First-principles data

At the rev-vdW-DF2 level, the (100) surface of Pd4Au4Ag (space group I4/mmm) (d_slab = 8.4 Å) (remark: doubtful: it includes the strain energy of another functional's geometry) shows a surface energy of 1.7 J/m².
According to DFT (PBEsol), the (100) surface of Ca2HfO4 (space group Pbam) (8.5 Å film) has an electron affinity of 3.3 eV.